Calculated properties

When In2Te3 (F-43m) is measured, the formation enthalpy is -45.8 kcal/mol (298 K).
Q: What does r²SCAN+D3(BJ)-ATM give for indium sesquitelluride [C2/m] (remark: doubtful: it includes the strain energy of another functional's geometry)?
A: The enthalpy of formation is -0.30 eV per atom.

Task: estimate the WC result for CsPbI₂Br [Pmmm] (initial symmetry P21/m) (remark: doubtful: it includes the strain energy of another functional's geometry).
Answer: enthalpy of formation -1.22 eV per atom

Task: estimate the PBE result for MgSnZn2O4 [C2/m].
Answer: enthalpy of formation -1.46 eV per atom

Task: estimate the r2SCAN result for SnGe₅N₈ [R3̄m] (remark: doubtful: it includes the strain energy of another functional's geometry).
Answer: enthalpy of formation 0.02 eV per atom

Q: What does PET-MAD-S 1.6+D3(BJ) (machine-learned potential) give for CsRbMg₂Br₆ [P6̄m2]?
A: The enthalpy of formation is -2.07 eV per atom.

Task: estimate the PET-OMAD-S (machine-learned potential) result for Au₂In₃Bi [R3m].
Answer: enthalpy of formation -0.17 eV per atom

Task: estimate the PBEsol result for Ag2F3 [R-3c].
Answer: enthalpy of formation -0.97 eV per atom

Q: What does LAK give for SrSc₂TiO₆ [R32]?
A: The enthalpy of formation is -3.40 eV per atom.

Task: estimate the r²SCAN+rVV10 result for BiAlSb₂ [P4̄m2].
Answer: enthalpy of formation 0.12 eV per atom

Q: What does LDA give for YHfFe₄ [F4̄3m] (remark: doubtful: it includes the strain energy of another functional's geometry)?
A: The enthalpy of formation is -0.22 eV per atom.

Task: estimate the PBE result for W₂Ta₂GeSi₇ [Pm].
Answer: enthalpy of formation -0.33 eV per atom

Task: estimate the PET-OMAD-S (machine-learned potential) result for TaTiCN [P3m1].
Answer: enthalpy of formation -0.95 eV per atom

Q: What does MACE-MPA-0 (machine-learned potential) give for TaTi₂W₄Al [P4/mmm]?
A: The enthalpy of formation is 0.06 eV per atom.

Q: What does PBE+U give for LiEuB3S6 [Cc]?
A: The enthalpy of formation is -1.17 eV per atom.

Q: What does r2SCAN give for GeSi2C2Sn [P3m1] (remark: doubtful: it includes the strain energy of another functional's geometry)?
A: The enthalpy of formation is 0.44 eV per atom.

Q: What does r2SCAN give for TiVO₄ [I4̄m2] (Imm2 before geometry optimization) (remark: doubtful: it includes the strain energy of another functional's geometry)?
A: The enthalpy of formation is -2.96 eV per atom.